{"compound": "zinc-blende GaP", "space_group": "F-43m", "system": "neutral Ga interstitial, 32-atom cell, P-rich", "method": "PBE+D3", "remark": "doubtful: the cell isn't fully relaxed", "formation energy [eV]": 4.85}
{"compound": "NiSi3P4", "space_group": "I-42m", "system": "Si_i^0, relative to the pure elements, supercell of 32 atoms", "method": "DFT (PBE)", "remark": "doubtful: it includes the strain energy of another functional's geometry", "formation energy [eV]": 3.63}
{"compound": "BaSrCd4As4", "space_group": "P-3m1", "system": "neutral Ba-on-Cd antisite (site 1 of 2), 30-atom cell, from the pure elements", "method": "TPSS", "remark": "doubtful: it includes the strain energy of another functional's geometry", "formation energy [eV]": -0.26}
{"compound": "ordered Sc0.6Al0.4N", "space_group": "R-3m", "system": "Al_Sc^0 (site 2 of 2), relative to the pure elements, supercell of 40 atoms", "method": "PET-OMat-S (machine-learned potential)", "formation energy [eV]": 1.79}
{"compound": "BiInSe3", "system": "Vac_In^0 in a sheet, relative to the pure elements, supercell of 35 atoms", "method": "DFT (PBEsol)", "formation energy [eV]": 4.22}
{"compound": "InTe", "space_group": "P6_3/mmc", "system": "O_i^0, tellurium-rich, 32 atoms/cell", "method": "PBE+D3", "remark": "doubtful: it includes the strain energy of another functional's geometry", "formation energy [eV]": -0.54}
{"compound": "NbAl12", "space_group": "Im-3", "system": "Vac_Al^0, aluminum-rich, 26 atoms/cell", "method": "optB88-vdW", "remark": "doubtful: it includes the strain energy of another functional's geometry", "formation energy [eV]": 1.22}
{"compound": "A15 V3Ge", "space_group": "Pm-3n", "system": "neutral Ge vacancy, 32-atom cell, V-rich", "method": "RPBE", "remark": "doubtful: it includes the strain energy of another functional's geometry", "formation energy [eV]": 2.90}